Computed values

formula; space group; case; functional; remark; result
2H-AlN; -; zinc-carbon pair (ZnAl–CN), lowest-energy configuration for each charge state; HSE06; "the pair may not be bound; not checked against measurements"; "E_f(strained) − E_f(unstrained) for q = -2 at EF = E_VBM, hydrostatic ΔV/V0 = -1.5% 173 meV; E_f(strained) − E_f(unstrained) for q = -2 at EF = E_VBM, hydrostatic ΔV/V0 = +1.5% -174 meV; strain-induced shift in formation energy under -2% in-plane biaxial strain on (001), q = -2, EF = E_VBM 764 meV; strain-induced shift in formation energy under +2% in-plane biaxial strain on (001), q = -2, EF = E_VBM -835 meV; change in defect formation energy at -1% strain under uniaxial stress along [100], charge state -2, Fermi level at the VBM 148 meV; change in defect formation energy at +1% strain under uniaxial stress along [100], charge state -2, Fermi level at the VBM -151 meV"
bare C54-TiSi2(001); -; "Si atom (in C3H9Si; bonded to 3 C, and to Si and Ti of the surface) of reacted SiMe3(OMe) (split into C3H9Si (on Si and Ti) and CH3O (on Ti)), coverage 0.64 per nm²"; r²SCAN+rVV10; "the thin slab distorts; the surface is metastable, as it has a lower form; other products may be lower"; "minimum bond distance r_min(Si–C) 1.89 angstrom; maximum Si–C bond length 1.93 angstrom; bond length from adsorbate Si to surface Si 2.44 angstrom; adsorbate–surface Si–Ti bond length 2.90 angstrom; height h above the top non-H atom of the adsorbate-free slab 2.3 angstrom"
anatase TiO2; -; fluorine-aluminum pair (FO–AlTi), charge +1, spin 1/2, about C1 symmetry, nucleus: F with 1 Al at 1.90 Å and 2 Ti at 2.12 to 2.29 Å, part of the defect, 2.6 Å from the atom with the most spin; r²SCAN on HSE06 geometries; a lower, rearranged state exists; spin-up minus spin-down electron count in the atom's Voronoi cell 0.012 electrons
WC; P-6m2; WC structure, uniaxial tensile stress along [0001] superimposed on a constant 8 GPa hydrostatic pressure, stress and strain measured from the pressurized state; r2SCAN; -; "enthalpy per atom at 1% tensile strain relative to zero strain 3.1 meV/atom; enthalpy per atom at 2.5% tensile strain relative to zero strain 18.7 meV/atom; enthalpy per atom at 5% tensile strain relative to zero strain 71.3 meV/atom; enthalpy per atom at 7.5% tensile strain relative to zero strain 152.8 meV/atom; enthalpy per atom at 10% tensile strain relative to zero strain 258.6 meV/atom; enthalpy per atom at 12.5% tensile strain relative to zero strain 384.9 meV/atom"
SiO2 α-quartz (0001) with 9.7 geminal Si–OH per nm², following replacement of 6.3 OH per nm² with Cl; -; one impact of a neutral 50 eV Ar atom, perpendicular impact on a slab at 0 K, lateral offsets of 1.52 Å from Cl lying 0.7 Å above the uppermost host atom and 1.33 Å from O lying 2.2 Å below it, depth positive below that atom; r²SCAN molecular dynamics; "the total energy wasn't well conserved; one trajectory, not a mean"; potential energy gain after 441.3 fs 12.87 eV
phosphorus diffusion in the Mo lattice; -; -; PBEsol; the same calculation in r2SCAN missed its lab check; "energy barrier for migration of the pair formed by P on a Mo site and a Mo vacancy 1.21 eV; migration barrier of the P interstitial or interstitialcy 0.30 eV"
HfZrO4; Pc; C on O's site next to Ta on Hf's site, polar orthorhombic phase, Hf and Zr in alternate (001) planes, charge 0, spin 1/2, on the O site with 2 Hf and 1 Zr at a mean 2.11 Å, about C1 symmetry, nucleus: C with 1 Ta at 1.97 Å, 1 Hf at 2.23 Å and 1 Zr at 2.26 Å, part of the defect and with the most spin; r²SCAN on HSE06 geometries; "this charge is never the stable one; in a test radical the isotropic part was over 25% off the all-electron value"; "¹³C isotropic hyperfine parameter a_iso 84.7 MHz; dipolar part of the ¹³C hyperfine interaction, (A∥ − A_iso)/2 55.2 MHz"
Al3Sc; Pm-3m; Nb_Al at the (111) SISF, one half-crystal displaced by 1/3[-1-12] relative to the other; PBEsol on r²SCAN geometries; not checked against measurements; ΔE_seg at the r2SCAN-preferred site near the fault (not the lowest-energy site in the present method), negative if bound -0.165 eV